Simulation summary

rev-vdW-DF2//r2SCAN+rVV10 gives the reaction APTES → C9H22NO3Si* + H* (by N-H scission, opening one of the surface's Si-O bonds; APTES = (3-aminopropyl)triethoxysilane) on model SiOCH: methylated a-SiO2, 2.8 Si-CH3 nm⁻², 1.4 OH nm⁻² (1.45 nm² surface unit cell) (remark: r2SCAN+rVV10 missed its lab check on barriers; one patch of a glass that a learned potential made; the slab may have a lower form) an activation barrier from the adsorbed state of 1.35 eV and an E_TS relative to the separated reactants of 0.05 eV. rev-vdW-DF2//r2SCAN+rVV10 predicts that the reaction Si-H* + B2H6 → Si-B2H5* + H2 on Si(100)-(2×1), with one H on each dimer atom (1.18 nm² cell) (remark: r2SCAN+rVV10 missed its lab check on barriers; a lower path may exist; other bonds change too) has an activation barrier from the adsorbed state of 1.41 eV and an E_TS relative to the separated reactants of 1.21 eV. rev-vdW-DF2//r2SCAN+rVV10 predicts that the reaction PH3 → PH2* + H* on amorphous Al2O3 with 7.2 OH/nm² (1.11 nm² surface unit cell) (remark: r2SCAN+rVV10 missed its lab check on barriers; includes a surface proton's move; one patch of a glass that a learned potential made; the slab has a lower form) has an activation barrier from the adsorbed state of 2.24 eV.